DFT results

Ga4AlNAs4 (space group I-4m2) by PBE+D3(BJ) (remark: doubtful: the gap is so narrow that the bands may be inverted) -> mean electron effective mass 0.03 electron masses
3C-SiC (space group F-43m) by DFT-r2SCAN -> mean electron effective mass 0.29 electron masses [experiment: electron mass 0.31 m_e (zincblende)]
PbSnSr2O6 (space group I4/m) by DFT-PBEsol -> mean electron effective mass 0.27 electron masses
PtSe2, nanosheet by DFT-r2SCAN -> mean electron effective mass 0.31 electron masses
Al6P3As2Sb (space group P3m1) by PW91 (remark: doubtful) -> mean electron effective mass 0.22 electron masses
ScNaRbCsF6 (space group P42/mmc) by DFT-PBEsol (remark: doubtful) -> mean electron effective mass 7.37 electron masses
Hf2MgO5 (space group Cmcm), +2.25% uniaxial strain along [001] by WC (remark: doubtful) -> mean electron effective mass 0.46 electron masses
ScB3O6 (space group C2) by DFT-PBEsol (remark: doubtful) -> mean electron effective mass 2.67 electron masses
Y4AsO4Cl (space group P2/m), -1% uniaxial strain along [010] by DFT-r2SCAN -> mean electron effective mass 0.69 electron masses
SbSI (space group Pnma), +2.25% uniaxial strain along [001] by r2SCAN+D3(BJ) -> mean electron effective mass 0.36 electron masses
ScGe2SbS5, nanosheet by DFT-PBE (remark: doubtful: the k-points may have missed a band edge, or a crossing of bands) -> mean electron effective mass 1.38 electron masses
W3MoO12 (space group Cm), -2.4% uniaxial strain along [100] by DFT-r2SCAN (remark: doubtful) -> mean electron effective mass 0.39 electron masses
MgZnSc4O8 (space group F-43m), -1.2% uniaxial strain along [001] by DFT-PBEsol -> mean electron effective mass 0.56 electron masses
Al3Ga2InP6 (space group Pm), +1.5% biaxial strain in the (010) plane by GLLB-SC (remark: doubtful) -> mean electron effective mass 0.40 electron masses
AlSr2SbO6 (space group Fm-3m) by DFT-PBE -> mean electron effective mass 0.28 electron masses
Sn2CdZnO6 (space group Cm), -2.25% uniaxial strain along [001], other dimensions held by DFT-PBE -> mean electron effective mass 0.21 electron masses
TaLi7O6 (space group R3), +1.5% biaxial strain in the (0001) plane by DFT-PBE (remark: doubtful) -> mean electron effective mass 2.59 electron masses
Ge3C5 (space group P-43m) by GFN1-xTB (tight binding) -> mean electron effective mass 0.77 electron masses
Al3Ga2P4As (space group Imm2) by DFT-r2SCAN (remark: doubtful) -> mean electron effective mass 0.37 electron masses
Ta2O5 (space group Cm), +1.5% shear strain between [100] and [010] by DFT-PBEsol -> mean electron effective mass 2.38 electron masses
Zn2Mg2S3Se (space group P3m1), +2.4% biaxial strain in the (10-10) plane by BLYP+D3 -> mean electron effective mass 0.19 electron masses
β-Si3N4, -2% biaxial strain in the (10-10) plane by DFT-PBE -> mean electron effective mass 0.69 electron masses [experiment: Si3N4 (amorphous): electron mass 0.5 m_e (film, approximate value)]
Al2ScP2As (space group P-6m2) by PBE+D3(BJ) (remark: doubtful: the gap is so narrow that the bands may be inverted) -> mean electron effective mass 0.17 electron masses
YAl2N3 (space group C2/c) by DFT-r2SCAN -> mean electron effective mass 0.43 electron masses